Simulation summary

We ran a mean-field microkinetic model on optB88-vdW//rev-vdW-DF2 (worse than guessing on published processes) on thermal ALD of Rh on Rh(111) from RhCp(CO)2, then N2H4 (doses: 10 Pa for 2 s then 100 Pa for 10 s, with 5 s purges) (remark: this model missed its lab check; the model has no sink for the precursor's carbon, so any that stays limits growth; self-limited growth; the cycles swing, perhaps falsely, and their mean is taken) and found that its net Rh GPC at 400 °C is 1.6 atoms/nm².